Simulation summary

Q: What does ωB97M-V with measured sublimation enthalpies give for the reaction Ru(acac)2(CO)2(g) + 3/2 HCHO(g) → Ru(s) + 3 C2H2(g) + 15/2 CO(g) + 11/2 H2(g) (acac: acetylacetonate) (remark: this method missed its lab check)?
A: The reaction enthalpy at 298 K is 11.82 eV.

Task: estimate the CCSD(T) with measured sublimation enthalpies result for the reaction MoO2I2(g) + 2 NH3(g) → Mo(s) + H2(g) + I2(g) + N2(g) + 2 H2O(g).
Answer: reaction enthalpy at 298 K 0.66 eV

Task: estimate the ωB97M(2) with measured sublimation enthalpies result for the reaction WO2Cl2(g) + 2 H2(g) + 2/3 NH3(g) → W(s) + 1/3 N2(g) + 2 HCl(g) + 2 H2O(g) (remark: the same calculation in ωB97M-V missed its lab check).
Answer: reaction enthalpy at 298 K 1.12 eV

Q: What does ωB97M-V with measured sublimation enthalpies give for the reaction 1/2 [Cu(Me-amd)]2(g) + 1/2 AlI3(g) → Cu(s) + 1/2 AlI(g) + CH3CHNCH3(g) + HCN(g) + HI(g) (Me-amd: N,N'-dimethylacetamidinate) (remark: this method missed its lab check)?
A: The reaction enthalpy at 298 K is 2.70 eV.

Task: estimate the CCSD(T) with measured sublimation enthalpies result for the overall reaction RhF6(g) + (3/2) Al(CH3)3(g) → Rh(s) + (3/4) Al(CH3)2F(g) + (3/4) AlF3(g) + 3 CH3F(g).
Answer: reaction enthalpy at 298 K -13.04 eV

Q: What does CCSD(T) with measured sublimation enthalpies give for the reaction Ir(EtCp)(chd)(g) → Ir(s) + cyclo[C(CHCH3)CHCHCHCH](g) + C6H6(g) + 3/2 H2(g) (chd: 1,3-cyclohexadiene)?
A: The reaction enthalpy at 298 K is 0.95 eV.

Task: estimate the CCSD(T) with measured sublimation enthalpies result for the Ni(CO)4/H2O2 process for Ni, Ni(CO)4(g) + 4 H2O2(g) → Ni(s) + 4 CO2(g) + 4 H2O(g).
Answer: reaction enthalpy at 298 K -14.14 eV

Q: What does CCSD(T) with measured sublimation enthalpies and rev-vdW-DF2's formation energy of the solid give for the reaction Ir(C2H4)2Cp(g) + 15/7 AlH(CH3)2(g) → IrAl(s) + 8/7 AlCp(g) + 2 C2H4(g) + 25/7 CH4(g)?
A: The reaction enthalpy at 298 K is -3.42 eV.

Task: estimate the CCSD(T) with measured sublimation enthalpies and rev-vdW-DF2's formation energy of the solid result for the reaction MoF5(g) + 13/4 SiH3N(CH3)2(g) → MoSi2(s) + 5/4 SiF4(g) + 13/4 HN(CH3)2(g) + 13/4 H2(g).
Answer: reaction enthalpy at 298 K -8.81 eV

Task: estimate the ωB97M(2) with measured sublimation enthalpies result for the reaction Pt(CH3)3Cp(g) + 2 CH3CH2OH(g) → Pt(s) + CpH(g) + 2 CH3CHO(g) + 3 CH4(g) (remark: the same calculation in ωB97M-V missed its lab check).
Answer: reaction enthalpy at 298 K -1.72 eV

Q: What does ωB97M-V with measured sublimation enthalpies and rev-vdW-DF2's formation energy of the solid give for the net deposition reaction of TiSi2(s) from Ti(N(CH3)2)4(g) and 2 SiH3N(CH3)2(g), releasing 4 HN(CH3)2(g), 2 CH3NCH2(g) and 2 H2(g) (remark: this method missed its lab check)?
A: The reaction enthalpy at 298 K is 1.87 eV.

Task: estimate the CCSD(T) with measured sublimation enthalpies and rev-vdW-DF2's formation energy of the solid result for the reaction NiCp(NO)(g) + 2/3 Si3H8(g) → NiSi2(s) + CpH(g) + 13/6 H2(g) + NO(g).
Answer: reaction enthalpy at 298 K -0.96 eV